r2SCAN ΔSCF on r2SCAN+rVV10 geometries gives a surface O atom (bonded to 3 Hf; 3.9 Å below the adsorbate-free surface's top heavy atom) beside reacted GeCl4 (split into Cl3Ge (on O) and Cl (on Hf)) on amorphous HfO2 surface with OH at an areal density of 6.7 nm⁻² (coverage 0.84 × 10¹⁴ cm⁻²) (remark: its lab check passed, but had no case like this; one small patch, and a learned potential made the glass; other products may be lower) a core-level O 1s binding energy (from the vacuum level of the adsorbate-free surface, calibrated to one measured line) of 534.17 eV, a core-level O 1s binding-energy shift (relative to the substrate's own line) of -0.18 eV, an initial-state part of the O 1s shift (relative to the substrate's own line) of -0.25 eV and a final-state (screening) part of the O 1s shift (relative to the substrate's own line) of 0.07 eV.
HSE06 hybrid DFT predicts that a defect pair of substitutional Al on the Zr site and substitutional N on the O site in HfZrO4 (HZO) in Pc (polar orthorhombic phase, Hf and Zr in alternate (001) planes, charge +3, spin 1/2, on the O site with 1 Hf and 2 Zr at a mean 2.11 Å, about C1 symmetry, nucleus: Hf with 7 O at 2.10 to 2.25 Å, 3.17 Å from the atom with the most spin) (remark: the isotropic part lacks core polarization) has an isotropic ¹⁷⁷Hf hyperfine coupling a of 12.6 MHz and an axial ¹⁷⁷Hf hyperfine coupling b (A∥ = a + 2b) of 1.27 MHz.
ωB97M-V//ωB97X-D3(BJ) gives the gas-phase reaction Al(CH3)I2 + HI → AlI3 + CH4 (remark: this method missed its lab check on activation energies) an activation enthalpy at 298 K (from separated reactants, singlet path) of 27.2 kJ/mol.
HSE06 on r2SCAN geometries predicts that an O atom (bonded to 1 In and 3 Zn; to 2 In and 1 Zn without the defect; 2.15 Å from the defect) at an O vacancy with one H 3.6 Å away (charge -1; as H on metal; the missing O was bonded to 2 In and 1 Zn; the metals nearest to the vacant site are Zn at 1.4 Å, Ga at 1.5 Å, In at 2.4 Å, Zn at 2.9 Å and Zn at 3.5 Å) in InGaZnO4 (amorphous, quench rate = 3 K/ps) (remark: such values missed their lab check; a learned potential made the glass; metals trap two of the electrons, and in HSE06 such forms are almost never as stable as charge +1) has a quadrupole coupling C_Q of ¹⁷O of -5.26 MHz.
transition-state theory on r2SCAN+rVV10 gives the reaction As-As + HF → As-F + H-As of one molecule with one As-As bond in amorphous-phase As2Se3 (single As–As bond (2.55 Å) chosen for a low TS energy, attacked As with 2 Se and 1 As neighbours, leaving As with 2 Se and 1 As neighbours at angles of 101° and 103° to the bond) (remark: not checked against measurements; a learned potential made the glass; other bonds change too; the highest of 3 saddles; no tunnelling or back reaction) a log10 of the prefactor in s⁻¹ (including the zero-point term, 25 °C) of 13.1, a log10 of the rate constant in s⁻¹ (once the molecule is beside the bond, 400 °C) of 3.1, a log10 of the rate per bond in s⁻¹ (in equilibrium with the gas at 1 bar, 400 °C) of 0.2, a log10 of the prefactor in s⁻¹ (including the zero-point term, 400 °C) of 12.2, a log10 of the rate constant in s⁻¹ (once the molecule is beside the bond, 900 °C) of 6.7 and a log10 of the rate per bond in s⁻¹ (in equilibrium with the gas at 1 bar, 900 °C) of 2.6.
r2SCAN meta-GGA gives a Pt interstitial defect in Nb4N3 in I4/mmm (remark: not checked against measurements) a solution energy (against bulk Pt) of 3.89 eV.
r2SCAN+rVV10 predicts that a heterobilayer of PtSSe over SnS2, stacked AbC BaC, with atomic planes Se, Pt, S from the bottom up in the upper layer (registry given bottom first, anions in caps, strained to a shared lattice constant a) (remark: not checked against measurements) has a valence band maximum relative to the vacuum above (at 0.45 of the way from Γ to K) of -6.658 eV, a share of the valence band maximum on layer 1 from the bottom of 2 %, a share of the valence band maximum on layer 2 from the bottom of 98 %, a conduction band minimum relative to the vacuum above (at M) of -6.024 eV, a share of the conduction band minimum on layer 1 from the bottom of 98 % and a share of the conduction band minimum on layer 2 from the bottom of 2 %.
PBEsol on r2SCAN geometries gives substitutional Cd on the Al site in PtAl2 (platinum dialuminide) in Fm-3m (chemical potentials bounded by the elemental phases or spontaneous vacancy formation, competing compounds not considered) (remark: not checked against measurements) a solution energy (Pt-rich, Cd from bulk Cd) of -0.04 eV and a solution energy (Al-rich, Cd from bulk Cd) of 1.26 eV.
HSE06 ΔSCF on r2SCAN+rVV10 geometries gives a C atom (in a molecule with no bond to the surface; bonded to 3 H and N; one of 4 alike) of intact adsorbed Mo(NtBu)2(NMe2)2 on (101) surface of α-cristobalite SiO2 bearing 2.4 trimethylsiloxy and 2.4 OH groups per square nanometer (coverage 0.61 × 10¹⁴ cm⁻²) (remark: not checked against measurements; one of several forms of this termination) a core-level C 1s binding-energy shift (relative to C bonded to 3 H and N in gaseous Mo(NtBu)2(NMe2)2) of -0.85 eV.
r2SCAN meta-GGA gives an O atom (bonded to 2 In and 1 Ga; 3.23 Å from the defect) at interstitial H (charge -1; as H on metal; nearest metals In at 1.9 Å, In at 2.2 Å, Ga at 2.8 Å, Zn at 2.9 Å and In at 2.9 Å) in non-crystalline In–Ga–Zn oxide with [In]:[Ga]:[Zn] = 3:1:1 (remark: such values missed their lab check; a learned potential made the glass; usually not the lowest form at this charge) a quadrupole coupling C_Q of ¹⁷O of -5.22 MHz and a field-gradient asymmetry η of 0.28.
r2SCAN meta-GGA predicts that arsenic on the silicon site near the SiO2/Si3N4 interface (a-SiO2 side, 1.1 Å from interface 2, local coordination 1 N + 3 O) (remark: one site in one model; shallow levels aren't counted) has a stable charge with the Fermi level at the VBM of amorphous Si3N4 of 1 e and a stable charge with the Fermi level at the CBM of amorphous Si3N4 of -1 e.
r2SCAN+rVV10 gives the band of the bend of GeH bonded to three Si (2 modes per cell) at the reacting site after the step H2O(g) → OH* + H* (at the two atoms of one dimer (bare Si and bare Ge)) on otherwise H-covered Si(001)-2×1 (2.4 nm² cell) (remark: the product may have lower forms) a harmonic wavenumber (intensity-weighted mean) of 558 cm-1 and a harmonic wavenumber with D in place of H of 399 cm-1.
HSE06 ΔSCF on r2SCAN+rVV10 geometries predicts that a Ru atom (bonded to 4 O) of intact adsorbed RuO4 on Cl/Si0.5Ge0.5(100)-(2×1) with two Cl per dimer, one on each atom (coverage 0.82 × 10¹⁴ cm⁻²) (remark: its lab check passed, but had no case like this; one random arrangement of the alloy; its calibration, in a metal, may not carry over; at best metastable, as a reacted form is lower; a bond of the surface opens; less sure, as electrons probably drifted into a level that the hole pulls down; functionals disagree widely; less sure for a transition metal in a compound) has a core-level Ru 3d5/2 binding energy (from the vacuum level of the adsorbate-free surface, calibrated to one measured line) of 290.31 eV.
HSE06 on r2SCAN+rVV10 geometries gives Hf0.5Zr0.5O2:Ca (Pca2₁, 6.25% cation-site substitution, 3.12% of O sites vacant for charge balance) ((001) film, 0% biaxial strain, Hf15Zr15Ca2O62 SQS cell, homogeneous polarization switching via Pbcm with O crossing the cation planes) a theoretical band gap (at the transition state) of 4.94 eV.
harmonic transition-state theory on RPBE//rev-vdW-DF2 gives Cl loss from adsorbed NiCl2 to give NiCl* and Cl* on the Al/Ni termination of NiAl(110) after preadsorption of 3.2 CH3CH(CH2)CH3/nm² (surface cell area 0.94 nm²) a log10 of the backward rate constant in s⁻¹ (300 °C, per site at unit coverages) of 5.8.
DD-RSH-CAM + a hydrogenic model with r2SCAN's band mass gives substitutional Ba on the Bi site in rhombohedral bismuth telluride (remark: spin-orbit coupling matters here, and is left out; this method missed its lab check) a transition level above valence band (0/-1) of 0.00 eV and a transition level below conduction band (0/-1) of 0.70 eV.